Simulation summary

Calculations on a Zn atom (neighbours O at 1.98, 2.01, 2.07, 2.23 and 2.28 Å; nearest metal Zn at 2.82 Å; 2.43 Å from the defect) at interstitial H (charge 0; as H on metal; nearest metals Zn at 1.8 Å, Ga at 2.3 Å, Zn at 2.4 Å, Ga at 2.5 Å and Ga at 3.3 Å) in amorphous phase of InGaZnO₄ (270 K/ps quench) with LAK on r²SCAN geometries (remark: a learned potential made the glass; the structure isn't a minimum in HSE06; this form is never the stable one in HSE06) yield a net s spin on the atom (in its PAW sphere) of -0.002 electrons, a net p spin on the atom (in its PAW sphere) of -0.002 electrons and a net d spin on the atom (in its PAW sphere) of 0.001 electrons.
With DFT-PBEsol, we obtain for the amorphous phase of Ru₈₀O₂₀ (liquid-quenched) (remark: a learned potential made the glass) a typical distance from O to the nearest O of 2.58 Å, a typical distance from O to the nearest Ru of 1.98 Å and a typical distance from Ru to the nearest Ru of 2.50 Å.
Calculations on Sn-doped wurtzite Zn₀.₆₇Mg₀.₃₃O with Sn on 4.17% of cation sites and charge-compensating vacancies on 4.17% of cation sites (zero stress, single Zn₂₈Mg₁₆Sn₂O₄₈ SQS, monodomain state) with r²SCAN+rVV10 (remark: this method missed its lab check; functionals disagree widely) yield a piezoelectric constant d33 of 49.1 pm/V and a piezoelectric constant d33,f of a clamped film (along c) of 19.02 pm/V.
Calculations on a freestanding corundum-type Al₂O₃ (α phase, R-3c) nanosheet with (01-12) faces and a thickness of 8 cation layers (indexed on a 4.8 × 4.8 × 13.0 Å cell, 2×2 cell, bare, doped with 1 Y for Al per 97 Å² cell, dopants in the middle layers) with r²SCAN+rVV10 (remark: not checked against measurements) yield a solution energy (taking up bixbyite Y2O3 and giving off corundum) of 2.515 eV per Y and a magnitude of the change on doping in the vacuum-level step of 0.20 eV.
With r²SCAN-D4//ωB97X-D3(BJ), we obtain for the gas-phase dissociative electron attachment e⁻ + WO2(OMe)2 → WO2(OMe)⁻ + OCH3 (remark: not checked against measurements) a thermochemical threshold energy at 0 K of 2.70 eV.
Calculations on the gas-phase reaction Zr(N(CH3)2)4 + cyclo[CH2SiH2CH2SiH2] → Zr(CH2SiH2CH2SiH2N(CH3)2)(N(CH3)2)3 (second reactant: a molecular model of a carbosilane ring of two Si; surface modeled: a low-k organosilicate) with transition-state theory with Eckart tunneling on ωB97M-V//ωB97X-D3(BJ) (remark: not checked against measurements; another of the model's groups binds in the highest saddle, which may lie too low) yield a log10 of the reaction probability per collision (100 °C, high-pressure limit) of -11.4, a log10 of the reaction probability per collision (200 °C, high-pressure limit) of -10.6, a log10 of the reaction probability per collision (300 °C, high-pressure limit) of -10.0 and a log10 of the reaction probability per collision (400 °C, high-pressure limit) of -9.5.
With PBE0-D3(BJ), we obtain for the gas-phase reaction SbI → Sb + I a Sb-I distance to the leaving ligand in the reactant of 2.682 Å, a total Wiberg-Mayer bond order to the leaving ligand of 1.19, a relaxed force constant of the bond that breaks of 162 N/m, a Bader charge on the leaving ligand in the reactant of -0.34 e and an electronic dissociation energy to unrelaxed fragments of 240 kJ/mol.
With PBEsol on r²SCAN geometries, we obtain for Cu at the C position in vanadium aluminium carbide (No. 194) (remark: not checked against measurements) a solution energy (against bulk Cu and diamond) of 5.91 eV.